{"compound": "rhombohedral Cd1 S2 Te2 Zn3", "space_group": "R3m, rhombohedral", "method": "PET-OMAD-S+D3(BJ) (machine-learned potential)", "B_0 [GPa]": 59}
{"compound": "monoclinic O2 Sc3 Se2", "space_group": "C2/m, monoclinic", "method": "PBEsol", "density of states N(E) averaged over approximately E_F ± 0.2 eV [states/eV per atom]": 0.285, "Voigt–Reuss–Hill shear modulus [GPa]": 34.26, "VRH-averaged elastic modulus E [GPa]": 91.79, "isotropic Poisson ratio (VRH)": 0.340, "longitudinal sound velocity v_l (polycrystalline) [km s⁻¹]": 5.429, "v_t (polycrystal) [km s⁻¹]": 2.676}
{"compound": "tetragonal In1 Mg4 Sn1", "space_group": "P4/mmm, tetragonal", "method": "HSE06", "calculated energy band gap [eV]": 0.00}
{"compound": "rhombohedral Ba1 In2 P2", "space_group": "R-3m, rhombohedral", "method": "r2SCAN", "m_h* (harmonic average over directions) [m₀]": 0.115}
{"compound": "orthorhombic Cs4 Pb1 Sb4 Sn1", "space_group": "I222, orthorhombic", "method": "PET-OMAD-S (machine-learned potential)", "highest Γ-point phonon frequency of the simulation cell [cm-1]": 172.4, "enthalpy of mixing ΔH_mix from the Ibam end members Cs2SnSb2 and Cs2PbSb2 [meV per atom]": 1.223}
{"compound": "rhombohedral La1 O3 Sc1", "space_group": "R3c, rhombohedral", "method": "PBEsol", "remark": "without LO-TO splitting", "ω_max(Γ) [cm-1]": 679}
{"compound": "rhombohedral As2 Ba3 Be3 H3 P1", "space_group": "R3, rhombohedral", "method": "PBEsol", "calculated energy band gap [eV]": 1.38}
{"compound": "monoclinic As1 Ca2 N1 Zn1", "space_group": "P21/m, monoclinic", "method": "r2SCAN", "CBM effective mass [m₀]": 0.72}
{"compound": "triclinic Al7 Ca2 Ga1 O14", "space_group": "P1, triclinic", "method": "r2SCAN+D3(BJ)-ATM", "remark": "doubtful", "m_h* (harmonic average over directions) [m₀]": 1.752}
{"compound": "orthorhombic Eu1 Ge4 Ir4 Sr1", "space_group": "Cmmm, orthorhombic", "method": "r2SCAN", "B_0 [GPa]": 115}
{"compound": "orthorhombic Ag1 Sb1 Sn1", "space_group": "Amm2, orthorhombic", "method": "r2SCAN", "cell volume per atom [Å3/atom]": 24.4}
{"compound": "monoclinic Mg1 Ni4 Sb1", "space_group": "C2/m, monoclinic", "method": "r2SCAN", "⟨d_NN⟩ (Mg site, 12-fold coordination) [Å]": 2.658}